Relaxed structures from a DFT study of the reaction Ge2H6(g) + Cl* → GeH3* + GeH3Cl(g) (exchange with a surface group; the two bonds swap partners) at a surface Sn atom next to Ge on Cl-covered Ge(001)-2×1

They can include metastable forms and reference structures, such as a clean host or a free molecule. Learned potentials proposed many of the starting structures, and made any amorphous part.

A slab (Cl16Ge113H38Sn), relaxed in r2SCAN+rVV10 with the first 64 atoms held:
168
Lattice="16.001 0 0 0 16.001 0 0 0 30" pbc="T T F"
H 2 0.829 6
H 6 0.829 6
H 10.001 0.829 6
H 14.001 0.829 6
H 2 3.171 6
H 6 3.171 6
H 10.001 3.171 6
H 14.001 3.171 6
H 2 4.829 6
H 6 4.829 6
H 10.001 4.829 6
H 14.001 4.829 6
H 2 7.171 6
H 6 7.171 6
H 10.001 7.171 6
H 14.001 7.171 6
H 2 8.83 6
H 6 8.83 6
H 10.001 8.83 6
H 14.001 8.83 6
H 2 11.172 6
H 6 11.172 6
H 10.001 11.172 6
H 14.001 11.172 6
H 2 12.83 6
H 6 12.83 6
H 10.001 12.83 6
H 14.001 12.83 6
H 2 15.172 6
H 6 15.172 6
H 10.001 15.172 6
H 14.001 15.172 6
Ge 2 2 7
Ge 6 2 7
Ge 10.001 2 7
Ge 14.001 2 7
Ge 2 6 7
Ge 6 6 7
Ge 10.001 6 7
Ge 14.001 6 7
Ge 2 10.001 7
Ge 6 10.001 7
Ge 10.001 10.001 7
Ge 14.001 10.001 7
Ge 2 14.001 7
Ge 6 14.001 7
Ge 10.001 14.001 7
Ge 14.001 14.001 7
Ge 0 2 8.414
Ge 4 2 8.414
Ge 8.001 2 8.414
Ge 12.001 2 8.414
Ge 0 6 8.414
Ge 4 6 8.414
Ge 8.001 6 8.414
Ge 12.001 6 8.414
Ge 0 10.001 8.414
Ge 4 10.001 8.414
Ge 8.001 10.001 8.414
Ge 12.001 10.001 8.414
Ge 0 14.001 8.414
Ge 4 14.001 8.414
Ge 8.001 14.001 8.414
Ge 12.001 14.001 8.414
Ge 4.026 0 9.822
Ge 7.97 0 9.819
Ge 12.033 0 9.818
Ge 15.977 0 9.821
Ge 4.025 3.999 9.821
Ge 7.975 4.001 9.823
Ge 12.028 4 9.822
Ge 15.976 4 9.821
Ge 4.029 8 9.828
Ge 7.972 8.001 9.825
Ge 12.024 8 9.828
Ge 15.974 8.001 9.825
Ge 4.025 12.001 9.821
Ge 7.975 12 9.823
Ge 12.028 12 9.823
Ge 15.976 12.001 9.822
Ge 10.002 0 11.145
Ge 2.001 0 11.162
Ge 2 4.002 11.163
Ge 10.002 4.007 11.161
Ge 1.999 8.001 11.165
Ge 9.995 8.001 11.17
Ge 2 11.999 11.163
Ge 10.002 11.994 11.162
Ge 5.998 0 11.307
Ge 14.006 0 11.305
Ge 5.998 3.996 11.302
Ge 14.004 3.999 11.305
Ge 6.004 8.001 11.319
Ge 14 8.001 11.313
Ge 5.998 12.005 11.303
Ge 14.004 12.002 11.305
Ge 2.001 2.001 12.538
Ge 10.002 1.996 12.521
Ge 1.997 6.001 12.544
Ge 9.991 6.002 12.549
Ge 1.997 10.001 12.544
Ge 2.001 14.001 12.538
Ge 10.002 14.006 12.521
Ge 9.991 9.999 12.552
Ge 5.999 1.999 12.763
Ge 14.006 1.999 12.76
Ge 5.997 5.987 12.763
Ge 14.003 5.995 12.764
Ge 5.998 10.014 12.765
Ge 14.002 10.006 12.765
Ge 5.999 14.003 12.763
Ge 14.006 14.002 12.76
Ge 0.09 2.001 14.081
Ge 3.912 2.001 14.082
Ge 8.094 1.978 14.065
Ge 11.913 1.996 14.06
Ge 8.077 5.94 14.084
Ge 0.083 5.999 14.09
Ge 3.914 5.997 14.082
Ge 11.913 5.993 14.073
Ge 0.084 10.002 14.089
Ge 3.914 10.006 14.082
Ge 11.912 10.006 14.077
Ge 8.077 10.061 14.088
Ge 0.09 14.001 14.081
Ge 3.912 14.001 14.081
Ge 8.095 14.023 14.064
Ge 11.912 14.005 14.059
Ge 0.741 0 15.336
Ge 3.262 0.001 15.336
Ge 8.75 0 15.326
Ge 11.269 0 15.323
Ge 0.739 3.999 15.342
Ge 3.261 4.001 15.34
Ge 8.745 3.954 15.327
Ge 11.27 3.986 15.328
Ge 0.751 8.001 15.335
Ge 3.26 8.002 15.324
Ge 0.74 12.002 15.341
Ge 3.262 12.003 15.339
Ge 8.745 12.048 15.33
Ge 11.271 12.017 15.33
Ge 11.432 7.998 15.394
Sn 8.714 7.998 15.574
Cl 12.726 7.994 17.122
Cl 8.005 0.001 17.344
Cl 12.015 0.003 17.339
Cl 12.067 3.929 17.327
Cl 7.973 3.955 17.337
Cl 7.965 12.057 17.337
Cl 12.076 12.091 17.325
Cl 0.005 0 17.357
Cl 3.999 0.001 17.356
Cl 0.005 3.997 17.363
Cl 4.003 4.002 17.359
Cl 0.177 8.002 17.407
Cl 3.879 8.004 17.381
Cl 0.008 12.004 17.362
Cl 4.001 12.002 17.358
Cl 7.388 7.994 17.499
H 10.091 9.689 17.784
H 10.088 6.324 17.861
Ge 10.183 6.836 19.303
Ge 10.179 9.243 19.251
H 11.465 9.823 19.827
H 11.473 6.289 19.9
H 8.977 9.828 19.979
H 8.987 6.285 20.069

A slab (Cl15Ge112H35Sn), relaxed in r2SCAN+rVV10 with the first 64 atoms held:
163
Lattice="16.001 0 0 0 16.001 0 0 0 30" pbc="T T F"
H 2 0.829 6
H 6 0.829 6
H 10.001 0.829 6
H 14.001 0.829 6
H 2 3.171 6
H 6 3.171 6
H 10.001 3.171 6
H 14.001 3.171 6
H 2 4.829 6
H 6 4.829 6
H 10.001 4.829 6
H 14.001 4.829 6
H 2 7.171 6
H 6 7.171 6
H 10.001 7.171 6
H 14.001 7.171 6
H 2 8.83 6
H 6 8.83 6
H 10.001 8.83 6
H 14.001 8.83 6
H 2 11.172 6
H 6 11.172 6
H 10.001 11.172 6
H 14.001 11.172 6
H 2 12.83 6
H 6 12.83 6
H 10.001 12.83 6
H 14.001 12.83 6
H 2 15.172 6
H 6 15.172 6
H 10.001 15.172 6
H 14.001 15.172 6
Ge 2 2 7
Ge 6 2 7
Ge 10.001 2 7
Ge 14.001 2 7
Ge 2 6 7
Ge 6 6 7
Ge 10.001 6 7
Ge 14.001 6 7
Ge 2 10.001 7
Ge 6 10.001 7
Ge 10.001 10.001 7
Ge 14.001 10.001 7
Ge 2 14.001 7
Ge 6 14.001 7
Ge 10.001 14.001 7
Ge 14.001 14.001 7
Ge 0 2 8.414
Ge 4 2 8.414
Ge 8.001 2 8.414
Ge 12.001 2 8.414
Ge 0 6 8.414
Ge 4 6 8.414
Ge 8.001 6 8.414
Ge 12.001 6 8.414
Ge 0 10.001 8.414
Ge 4 10.001 8.414
Ge 8.001 10.001 8.414
Ge 12.001 10.001 8.414
Ge 0 14.001 8.414
Ge 4 14.001 8.414
Ge 8.001 14.001 8.414
Ge 12.001 14.001 8.414
Ge 4.026 0 9.821
Ge 7.973 0 9.822
Ge 12.03 0 9.821
Ge 15.974 0 9.822
Ge 4.028 4 9.822
Ge 7.978 4 9.825
Ge 12.023 4.002 9.827
Ge 15.973 3.999 9.82
Ge 4.029 8 9.824
Ge 7.973 8 9.823
Ge 12.025 7.999 9.825
Ge 15.971 8.001 9.822
Ge 4.028 12.001 9.821
Ge 7.979 12.001 9.824
Ge 12.026 12 9.825
Ge 15.974 12.002 9.82
Ge 2 0 11.16
Ge 10.003 -0.001 11.156
Ge 1.998 3.998 11.157
Ge 9.999 4.012 11.176
Ge 1.999 8 11.156
Ge 9.997 7.999 11.164
Ge 1.999 12.001 11.157
Ge 10.002 11.99 11.171
Ge 5.997 0.001 11.306
Ge 14.001 -0.001 11.309
Ge 6.003 3.998 11.305
Ge 14.002 3.999 11.306
Ge 6.002 8 11.311
Ge 14 8.001 11.309
Ge 6.002 12.004 11.302
Ge 14.003 12.001 11.306
Ge 2 2 12.535
Ge 10.003 1.997 12.534
Ge 1.994 5.999 12.531
Ge 1.996 10.001 12.532
Ge 2 14 12.535
Ge 10.004 14.001 12.533
Ge 9.991 6.016 12.561
Ge 9.997 9.987 12.552
Ge 5.999 1.999 12.762
Ge 14.001 2 12.763
Ge 6.007 5.994 12.762
Ge 14.001 5.997 12.762
Ge 6.007 10.009 12.758
Ge 14.002 10.004 12.763
Ge 5.998 14.003 12.76
Ge 14 14 12.764
Ge 0.088 1.999 14.077
Ge 3.911 2.003 14.079
Ge 8.089 1.981 14.074
Ge 11.914 1.999 14.079
Ge 0.088 6.001 14.081
Ge 3.913 5.994 14.06
Ge 8.075 5.991 14.104
Ge 11.92 6.013 14.08
Ge 0.089 9.999 14.081
Ge 3.916 10.008 14.062
Ge 8.081 10.006 14.084
Ge 11.919 9.987 14.079
Ge 0.089 14 14.077
Ge 3.912 14.002 14.078
Ge 8.088 14.022 14.07
Ge 11.913 13.999 14.081
Ge 0.739 -0.001 15.333
Ge 3.26 0.002 15.332
Ge 8.747 -0.001 15.335
Ge 11.267 0 15.335
Ge 0.736 3.999 15.334
Ge 3.258 4.005 15.331
Ge 8.739 3.979 15.303
Ge 11.262 4.005 15.322
Ge 0.754 7.999 15.337
Ge 3.275 8 15.303
Ge 0.74 12 15.333
Ge 3.261 11.999 15.329
Ge 8.73 12.017 15.29
Ge 11.252 11.993 15.321
Ge 11.323 8 15.376
Sn 8.653 8.008 15.688
Cl 8.008 4.026 17.337
Cl 4.051 7.997 17.319
Cl 12.328 7.998 17.298
Cl 7.977 11.947 17.319
Cl 4 0.005 17.353
Cl 4.002 4.024 17.351
Cl 11.965 4.01 17.358
Cl 15.998 3.995 17.355
Cl 0.096 7.999 17.384
Cl -0.002 12 17.353
Cl 4.005 11.983 17.351
Cl 11.944 11.98 17.362
Cl 0.001 15.998 17.354
Cl 8.004 15.997 17.355
Cl 12.005 15.999 17.356
Ge 8.258 8.161 18.267
H 6.812 8.527 18.542
H 9.217 9.247 18.722
H 8.632 6.804 18.839
